Calculated properties

Crystal  Symmetry  Method  Result
Ni₄PtZn  Cmmm  DFT (r2SCAN)  11 component of the elastic stiffness tensor in Voigt notation 280 GPa; 12 component of the elastic stiffness tensor in Voigt notation 166 GPa; 13 component of the elastic stiffness tensor in Voigt notation 172 GPa; 22 component of the elastic stiffness tensor in Voigt notation 255 GPa; 23 component of the elastic stiffness tensor in Voigt notation 166 GPa; 33 component of the elastic stiffness tensor in Voigt notation 275 GPa
Ca₄Ta₆O₁₉  I23  DFT (r2SCAN)  11 component of the elastic stiffness tensor in Voigt notation 207 GPa; 12 component of the elastic stiffness tensor in Voigt notation 50.4 GPa; 44 component of the elastic stiffness tensor in Voigt notation 17.0 GPa
K3Tl3MnBr8  R-3m  r2SCAN+U+rVV10  electron effective mass m_n* (density of states) 1.5 mₑ; electron effective density of states (Nc) at 300 K 4.7e+19 cm^-3; spacing of the two lowest conduction bands in the spin channel of the CBM 0.00 eV; opposite-spin CB edge relative to the overall CB minimum 0.02 eV; m_h 1.2 mₑ; density of states effective mass of holes 1.0 mₑ
K₃InNp₂O₉  P3̄m1  r2SCAN shifted to the HSE06 gap  long-wavelength index of refraction 2.10; high-frequency dielectric constant 4.40; index of refraction at 589 nm 2.18; birefringence Δn at long wavelengths 0.010; birefringence at 589 nm 0.013; Abbe number V_d 18